Cd2Hg3Se2TeS2 (space group Pm, monoclinic)
functional: DFT (PBEsol)
E_form: -0.30 eV/atom

MnIr3 (space group P63/mmc)
functional: DFT-LDA
remark: not the ground state; doubtful: it includes the strain energy of another functional's geometry
E_form: -0.07 eV/atom

Mg-Pd-Ag compound Mg7Pd2Ag (space group P3m1, trigonal)
functional: MACE-MPA-0 (machine-learned potential)
E_form: -0.31 eV/atom

RhAsS (space group Pmn2_1, orthorhombic)
functional: MACE-MPA-0 (machine-learned potential)
E_form: -0.59 eV/atom